{"formula": "Ba2Ca2Sn2AsP3", "sg": "Cm", "xc": "HSE06", "ρ [g/cc]": 4.358, "⟨dNN⟩ [angstrom]": 2.818, "a [angstrom]": 17.56, "length of lattice vector b [angstrom]": 4.032, "cell parameter along the c axis [angstrom]": 8.179, "conventional unit cell angle β [°]": 90.03}
{"formula": "Au5Ga2Pb2", "sg": "No. 12", "xc": "r²SCAN", "ρ [g/cc]": 13.29, "⟨dNN⟩ [angstrom]": 2.681, "a [angstrom]": 13.49, "length of lattice vector b [angstrom]": 3.986, "cell parameter along the c axis [angstrom]": 9.742, "conventional unit cell angle β [°]": 132.8}
{"formula": "Ag4Cd2PbSnTe8", "sg": "No. 38", "xc": "r²SCAN", "ρ [g/cc]": 6.052, "⟨dNN⟩ [angstrom]": 2.789, "a [angstrom]": 9.186, "length of lattice vector b [angstrom]": 9.186, "cell parameter along the c axis [angstrom]": 13.03, "mean separation ⟨d⟩ between tin and its 4 closest neighbors [angstrom]": 2.806}
{"formula": "HfS8SnTiZr", "sg": "No. 10", "xc": "r²SCAN+D3(BJ)", "ρ [g/cc]": 4.393, "⟨dNN⟩ [angstrom]": 2.501, "a [angstrom]": 6.246, "length of lattice vector b [angstrom]": 3.591, "cell parameter along the c axis [angstrom]": 11.68, "conventional unit cell angle β [°]": 90.58}
{"formula": "NbV2Ga3F18", "sg": "P-1", "xc": "PBEsol", "remark": "doubtful", "ρ [g/cc]": 3.421, "a [angstrom]": 5.634, "length of lattice vector b [angstrom]": 8.434, "cell parameter along the c axis [angstrom]": 8.623, "mean separation ⟨d⟩ between vanadium and its 6 closest neighbors [angstrom]": 1.806}
{"formula": "Al8AsP3Sb4", "sg": "No. 5", "xc": "HSE06", "ρ [g/cc]": 3.643, "⟨dNN⟩ [angstrom]": 2.460, "a [angstrom]": 8.268, "length of lattice vector b [angstrom]": 11.61, "cell parameter along the c axis [angstrom]": 8.269, "conventional unit cell angle β [°]": 90.00}
{"formula": "Al2B3N6Sc", "sg": "No. 157", "xc": "PBEsol", "ρ [g/cc]": 3.391, "⟨dNN⟩ [angstrom]": 1.654, "a [angstrom]": 5.078, "cell parameter along the c axis [angstrom]": 4.723, "mean separation ⟨d⟩ between aluminum and its 4 closest neighbors [angstrom]": 1.819, "mean separation ⟨d⟩ between scandium and its 4 closest neighbors [angstrom]": 2.017}
{"formula": "Ag3Ca4MgSr4", "sg": "No. 1", "xc": "r²SCAN", "ρ [g/cc]": 3.229, "⟨dNN⟩ [angstrom]": 3.130, "a [angstrom]": 6.871, "length of lattice vector b [angstrom]": 7.806, "cell parameter along the c axis [angstrom]": 9.345, "mean separation ⟨d⟩ between silver and its 8 closest neighbors [angstrom]": 3.283}